Calculated properties

Boltzmann equation in r²SCAN, with Lu's mass set to 88.9 predicts that Lu3O4Br (Cmcm) (temperature: 300, mass of: Lu, mass: 88.9) has an average lattice thermal conductivity at 300 K (BTE, r2SCAN) with the atomic mass of one element changed of 6.92 W/(m·K), a r2SCAN Boltzmann-transport lattice thermal conductivity κ_l along the best-conducting direction at 300 K after mass substitution on one element of 8.49 W/(m·K), a smallest principal component of the lattice thermal conductivity tensor at 300 K from the Boltzmann transport equation with r²SCAN and a modified mass for one element of 4.81 W/(m·K), a lattice thermal conductivity anisotropy κ_max/κ_min at 300 K with one element's mass changed (BTE, r2SCAN) of 1.77, an isotopically pure average lattice thermal conductivity at 300 K (r2SCAN, BTE, one element's mass changed) of 6.96 W/(m·K) and a mean relative phonon linewidth at 300 K (BTE, r2SCAN, one element's mass changed) of 1.39 %. Boltzmann equation in r²SCAN+rVV10, with Hg's mass set to 107.9 predicts that ordered Mg₀.₅Hg₀.₅Te (I4̄2d, No. 122) (temperature: 300, mass of: Hg, mass: 107.9) has an average lattice thermal conductivity at 300 K (BTE, r2SCAN) with the atomic mass of one element changed of 0.99 W/(m·K), a r2SCAN Boltzmann-transport lattice thermal conductivity κ_l along the best-conducting direction at 300 K after mass substitution on one element of 1.00 W/(m·K), a smallest principal component of the lattice thermal conductivity tensor at 300 K from the Boltzmann transport equation with r²SCAN and a modified mass for one element of 0.97 W/(m·K), a lattice thermal conductivity anisotropy κ_max/κ_min at 300 K with one element's mass changed (BTE, r2SCAN) of 1.03, an isotopically pure average lattice thermal conductivity at 300 K (r2SCAN, BTE, one element's mass changed) of 1.00 W/(m·K) and a mean relative phonon linewidth at 300 K (BTE, r2SCAN, one element's mass changed) of 3.90 %. Boltzmann equation in r²SCAN, with W's mass set to 27 gives Mg2W3O8 (P63mc) (temperature: 300, mass of: W, mass: 27.0) an average lattice thermal conductivity at 300 K (BTE, r2SCAN) with the atomic mass of one element changed of 25.35 W/(m·K), a r2SCAN Boltzmann-transport lattice thermal conductivity κ_l along the best-conducting direction at 300 K after mass substitution on one element of 30.33 W/(m·K), a smallest principal component of the lattice thermal conductivity tensor at 300 K from the Boltzmann transport equation with r²SCAN and a modified mass for one element of 15.41 W/(m·K), a lattice thermal conductivity anisotropy κ_max/κ_min at 300 K with one element's mass changed (BTE, r2SCAN) of 1.97, an isotopically pure average lattice thermal conductivity at 300 K (r2SCAN, BTE, one element's mass changed) of 25.82 W/(m·K) and a mean relative phonon linewidth at 300 K (BTE, r2SCAN, one element's mass changed) of 0.62 %. Boltzmann equation in r²SCAN, with O's mass set to 32 gives La2O2Te (I4/mmm) (temperature: 300, mass of: O, mass: 32.0) an average lattice thermal conductivity at 300 K (BTE, r2SCAN) with the atomic mass of one element changed of 7.30 W/(m·K), a r2SCAN Boltzmann-transport lattice thermal conductivity κ_l along the best-conducting direction at 300 K after mass substitution on one element of 9.19 W/(m·K), a smallest principal component of the lattice thermal conductivity tensor at 300 K from the Boltzmann transport equation with r²SCAN and a modified mass for one element of 3.52 W/(m·K), a lattice thermal conductivity anisotropy κ_max/κ_min at 300 K with one element's mass changed (BTE, r2SCAN) of 2.61, an isotopically pure average lattice thermal conductivity at 300 K (r2SCAN, BTE, one element's mass changed) of 7.43 W/(m·K) and a mean relative phonon linewidth at 300 K (BTE, r2SCAN, one element's mass changed) of 1.18 %. Boltzmann equation in r²SCAN, with Si's mass set to 72.6 gives BeSiN2 (P-4m2) (temperature: 300, mass of: Si, mass: 72.6) an average lattice thermal conductivity at 300 K (BTE, r2SCAN) with the atomic mass of one element changed of 186.46 W/(m·K), a r2SCAN Boltzmann-transport lattice thermal conductivity κ_l along the best-conducting direction at 300 K after mass substitution on one element of 228.14 W/(m·K), a smallest principal component of the lattice thermal conductivity tensor at 300 K from the Boltzmann transport equation with r²SCAN and a modified mass for one element of 103.11 W/(m·K), a lattice thermal conductivity anisotropy κ_max/κ_min at 300 K with one element's mass changed (BTE, r2SCAN) of 2.21, an isotopically pure average lattice thermal conductivity at 300 K (r2SCAN, BTE, one element's mass changed) of 222.15 W/(m·K) and a mean relative phonon linewidth at 300 K (BTE, r2SCAN, one element's mass changed) of 0.18 %. Boltzmann equation in r²SCAN, with Ti's mass set to 54.9 predicts that TiGe₇O₁₆ (Cmmm, No. 65) (temperature: 300, mass of: Ti, mass: 54.9) has an average lattice thermal conductivity at 300 K (BTE, r2SCAN) with the atomic mass of one element changed of 26.90 W/(m·K), a r2SCAN Boltzmann-transport lattice thermal conductivity κ_l along the best-conducting direction at 300 K after mass substitution on one element of 30.88 W/(m·K), a smallest principal component of the lattice thermal conductivity tensor at 300 K from the Boltzmann transport equation with r²SCAN and a modified mass for one element of 24.86 W/(m·K), a lattice thermal conductivity anisotropy κ_max/κ_min at 300 K with one element's mass changed (BTE, r2SCAN) of 1.24, an isotopically pure average lattice thermal conductivity at 300 K (r2SCAN, BTE, one element's mass changed) of 27.78 W/(m·K) and a mean relative phonon linewidth at 300 K (BTE, r2SCAN, one element's mass changed) of 1.15 %. Boltzmann equation in r²SCAN, with Cr's mass set to 69.7 gives CrRh₃O₆ (R3, No. 146) (temperature: 300, mass of: Cr, mass: 69.7) (remark: without scattering by spins) an average lattice thermal conductivity at 300 K (BTE, r2SCAN) with the atomic mass of one element changed of 56.25 W/(m·K), a r2SCAN Boltzmann-transport lattice thermal conductivity κ_l along the best-conducting direction at 300 K after mass substitution on one element of 58.84 W/(m·K), a smallest principal component of the lattice thermal conductivity tensor at 300 K from the Boltzmann transport equation with r²SCAN and a modified mass for one element of 54.95 W/(m·K), a lattice thermal conductivity anisotropy κ_max/κ_min at 300 K with one element's mass changed (BTE, r2SCAN) of 1.07, an isotopically pure average lattice thermal conductivity at 300 K (r2SCAN, BTE, one element's mass changed) of 56.52 W/(m·K) and a κ_ph,a (300 K, r2SCAN BTE, modified mass for one atomic species) of 54.95 W/(m·K). Boltzmann equation in r²SCAN+rVV10, with Si's mass set to 72.6 gives zincblende Sn₀.₅Si₀.₅ (temperature: 300, mass of: Si, mass: 72.6) an average lattice thermal conductivity at 300 K (BTE, r2SCAN) with the atomic mass of one element changed of 50.57 W/(m·K), a r2SCAN Boltzmann-transport lattice thermal conductivity κ_l along the best-conducting direction at 300 K after mass substitution on one element of 50.57 W/(m·K), a smallest principal component of the lattice thermal conductivity tensor at 300 K from the Boltzmann transport equation with r²SCAN and a modified mass for one element of 50.57 W/(m·K), a lattice thermal conductivity anisotropy κ_max/κ_min at 300 K with one element's mass changed (BTE, r2SCAN) of 1.00, an isotopically pure average lattice thermal conductivity at 300 K (r2SCAN, BTE, one element's mass changed) of 54.37 W/(m·K) and a mean relative phonon linewidth at 300 K (BTE, r2SCAN, one element's mass changed) of 0.44 %. Boltzmann equation in r²SCAN+rVV10, with Y's mass set to 167 predicts that Sr₂PrY₂As₄Br (R3̄m, No. 166) (temperature: 300, mass of: Y, mass: 167.0) has an average lattice thermal conductivity at 300 K (BTE, r2SCAN) with the atomic mass of one element changed of 4.02 W/(m·K), a r2SCAN Boltzmann-transport lattice thermal conductivity κ_l along the best-conducting direction at 300 K after mass substitution on one element of 5.05 W/(m·K), a smallest principal component of the lattice thermal conductivity tensor at 300 K from the Boltzmann transport equation with r²SCAN and a modified mass for one element of 1.97 W/(m·K), a lattice thermal conductivity anisotropy κ_max/κ_min at 300 K with one element's mass changed (BTE, r2SCAN) of 2.56, an isotopically pure average lattice thermal conductivity at 300 K (r2SCAN, BTE, one element's mass changed) of 4.05 W/(m·K) and a mean relative phonon linewidth at 300 K (BTE, r2SCAN, one element's mass changed) of 0.86 %. Boltzmann equation in r²SCAN, with Ra's mass set to 40 predicts that RaIn₄Se₇ (Pc, No. 7) (temperature: 300, mass of: Ra, mass: 40.0) has an average lattice thermal conductivity at 300 K (BTE, r2SCAN) with the atomic mass of one element changed of 0.36 W/(m·K), a r2SCAN Boltzmann-transport lattice thermal conductivity κ_l along the best-conducting direction at 300 K after mass substitution on one element of 0.40 W/(m·K), a smallest principal component of the lattice thermal conductivity tensor at 300 K from the Boltzmann transport equation with r²SCAN and a modified mass for one element of 0.34 W/(m·K), a lattice thermal conductivity anisotropy κ_max/κ_min at 300 K with one element's mass changed (BTE, r2SCAN) of 1.18, an isotopically pure average lattice thermal conductivity at 300 K (r2SCAN, BTE, one element's mass changed) of 0.36 W/(m·K) and a mean relative phonon linewidth at 300 K (BTE, r2SCAN, one element's mass changed) of 5.20 %. Boltzmann equation in r²SCAN, with Hg's mass set to 67 gives Cu₃Hg₂Ga₃Ge₄Te₁₆ (P4̄, No. 81) (temperature: 300, mass of: Hg, mass: 67.0) an average lattice thermal conductivity at 300 K (BTE, r2SCAN) with the atomic mass of one element changed of 2.14 W/(m·K), a r2SCAN Boltzmann-transport lattice thermal conductivity κ_l along the best-conducting direction at 300 K after mass substitution on one element of 2.59 W/(m·K), a smallest principal component of the lattice thermal conductivity tensor at 300 K from the Boltzmann transport equation with r²SCAN and a modified mass for one element of 1.91 W/(m·K), a lattice thermal conductivity anisotropy κ_max/κ_min at 300 K with one element's mass changed (BTE, r2SCAN) of 1.35, an isotopically pure average lattice thermal conductivity at 300 K (r2SCAN, BTE, one element's mass changed) of 2.16 W/(m·K) and a mean relative phonon linewidth at 300 K (BTE, r2SCAN, one element's mass changed) of 1.69 %. Boltzmann equation in r²SCAN, with As's mass set to 27 gives AlAsO₄ (I4₁md, No. 109) (temperature: 300, grain: 20, mass of: As, mass: 27.0) an average lattice thermal conductivity at 300 K (BTE, r2SCAN) with the atomic mass of one element changed of 39.34 W/(m·K), a r2SCAN Boltzmann-transport lattice thermal conductivity κ_l along the best-conducting direction at 300 K after mass substitution on one element of 46.91 W/(m·K), a smallest principal component of the lattice thermal conductivity tensor at 300 K from the Boltzmann transport equation with r²SCAN and a modified mass for one element of 35.55 W/(m·K), a lattice thermal conductivity anisotropy κ_max/κ_min at 300 K with one element's mass changed (BTE, r2SCAN) of 1.32, an isotopically pure average lattice thermal conductivity at 300 K (r2SCAN, BTE, one element's mass changed) of 39.41 W/(m·K) and a mean relative phonon linewidth at 300 K (BTE, r2SCAN, one element's mass changed) of 0.73 %. Boltzmann equation in r²SCAN, with Be's mass set to 36 gives Be₄Ge₃O₁₀ (Pmn2₁, No. 31) (temperature: 300, mass of: Be, mass: 36.0) an average lattice thermal conductivity at 300 K (BTE, r2SCAN) with the atomic mass of one element changed of 17.13 W/(m·K), a r2SCAN Boltzmann-transport lattice thermal conductivity κ_l along the best-conducting direction at 300 K after mass substitution on one element of 25.18 W/(m·K), a smallest principal component of the lattice thermal conductivity tensor at 300 K from the Boltzmann transport equation with r²SCAN and a modified mass for one element of 9.78 W/(m·K), a lattice thermal conductivity anisotropy κ_max/κ_min at 300 K with one element's mass changed (BTE, r2SCAN) of 2.58, an isotopically pure average lattice thermal conductivity at 300 K (r2SCAN, BTE, one element's mass changed) of 17.49 W/(m·K) and a mean relative phonon linewidth at 300 K (BTE, r2SCAN, one element's mass changed) of 1.15 %. Boltzmann equation in r²SCAN+rVV10, with Ga's mass set to 27 predicts that MgGa₂Si₂As₄ (C2/m, No. 12) (temperature: 300, mass of: Ga, mass: 27.0) has an average lattice thermal conductivity at 300 K (BTE, r2SCAN) with the atomic mass of one element changed of 6.67 W/(m·K), a r2SCAN Boltzmann-transport lattice thermal conductivity κ_l along the best-conducting direction at 300 K after mass substitution on one element of 8.39 W/(m·K), a smallest principal component of the lattice thermal conductivity tensor at 300 K from the Boltzmann transport equation with r²SCAN and a modified mass for one element of 3.47 W/(m·K), a lattice thermal conductivity anisotropy κ_max/κ_min at 300 K with one element's mass changed (BTE, r2SCAN) of 2.42, an isotopically pure average lattice thermal conductivity at 300 K (r2SCAN, BTE, one element's mass changed) of 6.74 W/(m·K) and a mean relative phonon linewidth at 300 K (BTE, r2SCAN, one element's mass changed) of 1.41 %. Boltzmann equation in r²SCAN, with S's mass set to 133 gives SmS2 (C2/m) (temperature: 300, mass of: S, mass: 133.0) an average lattice thermal conductivity at 300 K (BTE, r2SCAN) with the atomic mass of one element changed of 4.89 W/(m·K), a r2SCAN Boltzmann-transport lattice thermal conductivity κ_l along the best-conducting direction at 300 K after mass substitution on one element of 5.39 W/(m·K), a smallest principal component of the lattice thermal conductivity tensor at 300 K from the Boltzmann transport equation with r²SCAN and a modified mass for one element of 4.19 W/(m·K), a lattice thermal conductivity anisotropy κ_max/κ_min at 300 K with one element's mass changed (BTE, r2SCAN) of 1.29, an isotopically pure average lattice thermal conductivity at 300 K (r2SCAN, BTE, one element's mass changed) of 4.95 W/(m·K) and a mean relative phonon linewidth at 300 K (BTE, r2SCAN, one element's mass changed) of 1.21 %. Boltzmann equation in r²SCAN+rVV10, with Te's mass set to 32.1 gives SiTeS (I2₁2₁2₁, No. 24) (temperature: 300, mass of: Te, mass: 32.1) an average lattice thermal conductivity at 300 K (BTE, r2SCAN) with the atomic mass of one element changed of 6.25 W/(m·K), a r2SCAN Boltzmann-transport lattice thermal conductivity κ_l along the best-conducting direction at 300 K after mass substitution on one element of 7.17 W/(m·K), a smallest principal component of the lattice thermal conductivity tensor at 300 K from the Boltzmann transport equation with r²SCAN and a modified mass for one element of 5.22 W/(m·K), a lattice thermal conductivity anisotropy κ_max/κ_min at 300 K with one element's mass changed (BTE, r2SCAN) of 1.37, an isotopically pure average lattice thermal conductivity at 300 K (r2SCAN, BTE, one element's mass changed) of 6.36 W/(m·K) and a mean relative phonon linewidth at 300 K (BTE, r2SCAN, one element's mass changed) of 0.82 %. Boltzmann equation in r²SCAN+rVV10, with Bi's mass set to 121.8 predicts that NaMgBi (P4/nmm, No. 129) (temperature: 300, mass of: Bi, mass: 121.8) has an average lattice thermal conductivity at 300 K (BTE, r2SCAN) with the atomic mass of one element changed of 2.52 W/(m·K), a r2SCAN Boltzmann-transport lattice thermal conductivity κ_l along the best-conducting direction at 300 K after mass substitution on one element of 2.96 W/(m·K), a smallest principal component of the lattice thermal conductivity tensor at 300 K from the Boltzmann transport equation with r²SCAN and a modified mass for one element of 1.65 W/(m·K), a lattice thermal conductivity anisotropy κ_max/κ_min at 300 K with one element's mass changed (BTE, r2SCAN) of 1.79, an isotopically pure average lattice thermal conductivity at 300 K (r2SCAN, BTE, one element's mass changed) of 2.56 W/(m·K) and a mean relative phonon linewidth at 300 K (BTE, r2SCAN, one element's mass changed) of 3.05 %. Boltzmann equation in r²SCAN, with Zn's mass set to 24.3 predicts that ZnBe₃Se₄ (P4̄3m, No. 215) (temperature: 300, mass of: Zn, mass: 24.3) has an average lattice thermal conductivity at 300 K (BTE, r2SCAN) with the atomic mass of one element changed of 46.23 W/(m·K), a r2SCAN Boltzmann-transport lattice thermal conductivity κ_l along the best-conducting direction at 300 K after mass substitution on one element of 46.23 W/(m·K), a smallest principal component of the lattice thermal conductivity tensor at 300 K from the Boltzmann transport equation with r²SCAN and a modified mass for one element of 46.23 W/(m·K), a lattice thermal conductivity anisotropy κ_max/κ_min at 300 K with one element's mass changed (BTE, r2SCAN) of 1.00, an isotopically pure average lattice thermal conductivity at 300 K (r2SCAN, BTE, one element's mass changed) of 57.75 W/(m·K) and a mean relative phonon linewidth at 300 K (BTE, r2SCAN, one element's mass changed) of 0.46 %. Boltzmann equation in r²SCAN, with Au's mass set to 107.9 gives Zn2AuGaTe4 (I-42m) (temperature: 300, mass of: Au, mass: 107.9) an average lattice thermal conductivity at 300 K (BTE, r2SCAN) with the atomic mass of one element changed of 1.97 W/(m·K), a r2SCAN Boltzmann-transport lattice thermal conductivity κ_l along the best-conducting direction at 300 K after mass substitution on one element of 2.07 W/(m·K), a smallest principal component of the lattice thermal conductivity tensor at 300 K from the Boltzmann transport equation with r²SCAN and a modified mass for one element of 1.76 W/(m·K), a lattice thermal conductivity anisotropy κ_max/κ_min at 300 K with one element's mass changed (BTE, r2SCAN) of 1.18, an isotopically pure average lattice thermal conductivity at 300 K (r2SCAN, BTE, one element's mass changed) of 1.99 W/(m·K) and a mean relative phonon linewidth at 300 K (BTE, r2SCAN, one element's mass changed) of 2.83 %. Boltzmann equation in r²SCAN, with Al's mass set to 45 predicts that Al₂Si₂O₇ (C2/c, No. 15) (temperature: 300, mass of: Al, mass: 45.0) has an average lattice thermal conductivity at 300 K (BTE, r2SCAN) with the atomic mass of one element changed of 19.76 W/(m·K), a r2SCAN Boltzmann-transport lattice thermal conductivity κ_l along the best-conducting direction at 300 K after mass substitution on one element of 21.46 W/(m·K), a smallest principal component of the lattice thermal conductivity tensor at 300 K from the Boltzmann transport equation with r²SCAN and a modified mass for one element of 18.67 W/(m·K), a lattice thermal conductivity anisotropy κ_max/κ_min at 300 K with one element's mass changed (BTE, r2SCAN) of 1.15, an isotopically pure average lattice thermal conductivity at 300 K (r2SCAN, BTE, one element's mass changed) of 19.80 W/(m·K) and a mean relative phonon linewidth at 300 K (BTE, r2SCAN, one element's mass changed) of 0.83 %. Boltzmann equation in r²SCAN+rVV10, with Ga's mass set to 114.8 gives ordered In₀.₅Ga₀.₅Se (P6̄m2, No. 187) (temperature: 300, mass of: Ga, mass: 114.8) an average lattice thermal conductivity at 300 K (BTE, r2SCAN) with the atomic mass of one element changed of 8.97 W/(m·K), a r2SCAN Boltzmann-transport lattice thermal conductivity κ_l along the best-conducting direction at 300 K after mass substitution on one element of 12.99 W/(m·K), a smallest principal component of the lattice thermal conductivity tensor at 300 K from the Boltzmann transport equation with r²SCAN and a modified mass for one element of 0.94 W/(m·K), a lattice thermal conductivity anisotropy κ_max/κ_min at 300 K with one element's mass changed (BTE, r2SCAN) of 13.81, an isotopically pure average lattice thermal conductivity at 300 K (r2SCAN, BTE, one element's mass changed) of 9.27 W/(m·K) and a mean relative phonon linewidth at 300 K (BTE, r2SCAN, one element's mass changed) of 0.79 %. Boltzmann equation in r²SCAN, with O's mass set to 32 predicts that CoRh₃O₆ (R3, No. 146) (temperature: 300, mass of: O, mass: 32.0) has an average lattice thermal conductivity at 300 K (BTE, r2SCAN) with the atomic mass of one element changed of 37.85 W/(m·K), a r2SCAN Boltzmann-transport lattice thermal conductivity κ_l along the best-conducting direction at 300 K after mass substitution on one element of 39.65 W/(m·K), a smallest principal component of the lattice thermal conductivity tensor at 300 K from the Boltzmann transport equation with r²SCAN and a modified mass for one element of 36.95 W/(m·K), a lattice thermal conductivity anisotropy κ_max/κ_min at 300 K with one element's mass changed (BTE, r2SCAN) of 1.07, an isotopically pure average lattice thermal conductivity at 300 K (r2SCAN, BTE, one element's mass changed) of 37.92 W/(m·K) and a mean relative phonon linewidth at 300 K (BTE, r2SCAN, one element's mass changed) of 0.30 %. Boltzmann equation in r²SCAN+rVV10, with Te's mass set to 111.4 predicts that 2H-WTe2 (P63/mmc) (temperature: 300, mass of: Te, mass: 111.4) (remark: relaxed again to a c axis 7% shorter than its try's) has an average lattice thermal conductivity at 300 K (BTE, r2SCAN) with the atomic mass of one element changed of 19.23 W/(m·K), a r2SCAN Boltzmann-transport lattice thermal conductivity κ_l along the best-conducting direction at 300 K after mass substitution on one element of 27.63 W/(m·K), a smallest principal component of the lattice thermal conductivity tensor at 300 K from the Boltzmann transport equation with r²SCAN and a modified mass for one element of 2.44 W/(m·K), a lattice thermal conductivity anisotropy κ_max/κ_min at 300 K with one element's mass changed (BTE, r2SCAN) of 11.34, an isotopically pure average lattice thermal conductivity at 300 K (r2SCAN, BTE, one element's mass changed) of 19.93 W/(m·K) and a mean relative phonon linewidth at 300 K (BTE, r2SCAN, one element's mass changed) of 0.30 %. Boltzmann equation in r²SCAN, with Ga's mass set to 114.8 predicts that Cs2AgIn2GaTe6 (C2/c) (temperature: 300, mass of: Ga, mass: 114.8) has an average lattice thermal conductivity at 300 K (BTE, r2SCAN) with the atomic mass of one element changed of 0.35 W/(m·K), a r2SCAN Boltzmann-transport lattice thermal conductivity κ_l along the best-conducting direction at 300 K after mass substitution on one element of 0.42 W/(m·K), a smallest principal component of the lattice thermal conductivity tensor at 300 K from the Boltzmann transport equation with r²SCAN and a modified mass for one element of 0.22 W/(m·K), a lattice thermal conductivity anisotropy κ_max/κ_min at 300 K with one element's mass changed (BTE, r2SCAN) of 1.87, an isotopically pure average lattice thermal conductivity at 300 K (r2SCAN, BTE, one element's mass changed) of 0.35 W/(m·K) and a mean relative phonon linewidth at 300 K (BTE, r2SCAN, one element's mass changed) of 3.35 %.